ScInGa2Se6 in P-3m1 by SevenNet-l3i5 (machine-learned potential) -> elastic stiffness c44 3.58 GPa, Voigt-Reuss-Hill Poisson ratio ν_VRH 0.320, v_L (polycrystal) 2.711 km s⁻¹, polycrystalline shear wave velocity 1.395 km s⁻¹, Debye characteristic temperature from elastic data 156.5 K
NaMg4LaAs4 in P2/m by r²SCAN (remark: doubtful: it includes the strain energy of another functional's geometry) -> ΔE_f -1.04 eV/atom
VWO4 in Pc by PBE -> net magnetic moment μ 0.17 μ_B/atom
cubic CsGeBr3 in Pm-3m by HSE06@PBE -> theoretical minimum direct band gap 1.002 eV
Ta2O5 in Cmmm, -0.5% biaxial strain in the (100) plane by PBE (remark: doubtful) -> CBM effective mass 0.41 m_0
K2TaAsO6 in Fm-3m by PBE -> ΔE_f -1.93 eV/atom
Ba5P4 in Pnma, +0.8% uniaxial strain along [001] by PBE -> theoretical band-gap energy 0.90 eV
monoclinic sodium azide, at a pressure of 6 GPa by rev-vdW-DF2 -> hole effective mass m_h* harmonically averaged over directions 2.280 m_0
Hf2Zr3Ti3N8 in P2/m by PBE -> density of states within about 0.4 eV of the Fermi energy 0.362 states/eV per atom
gallium monosulfide, freestanding sheet by HSE06@PBE -> VBM depth below vacuum 6.77 eV
CsKAgInCl6 in P42/mmc by PET-OMat-S (machine-learned potential) -> ΔE_f -1.51 eV/atom
Li2SnN2 in P-3m1, +1% uniaxial deformation along [0001] by GW (G0W0@LDA) -> theoretical minimum direct band gap 3.276 eV
La2CuVS6 in Fm-3m by SevenNet-0 (machine-learned potential) -> average volume per atom 19.6 Å3/atom
Si2GeO6 in C222, +1.6% strain along the [100] axis, no transverse cell relaxation by PET-OMat-S+D3(BJ) (machine-learned potential) -> ΔE vs. the undeformed cell 2.252 meV/atom, tension-positive uniaxial stress 3.021 GPa
SnPtS2Se2 in P2/m by r2SCAN+D3(BJ)-ATM (remark: doubtful: it relaxed to a cell whose proportions differ from the given one's by over 8%) -> ΔE_f -0.53 eV/atom
CaCu5-type LaNi5 in P6/mmm, +3% biaxial strain in the (11-20) plane by vdW-DF-C09 (remark: doubtful: the smearing may have much effect on the result) -> spin polarization near the Fermi level -18.01 %, largest local spin magnetic moment μ_spin 0.233 μB